When SrCaSi (space group P4/nmm) is calculated with r2SCAN, the CBM effective mass is 0.61 m0.
When half-Heusler YNiSb is calculated with r2SCAN, the K/G is 1.60, the compressional wave velocity is 5.05 km s⁻¹, the transverse wave speed c_T is 2.95 km s⁻¹, the average sound velocity is 3.27 km s⁻¹, the T_Debye is 352 K and the κ_min is 0.80 W/mK.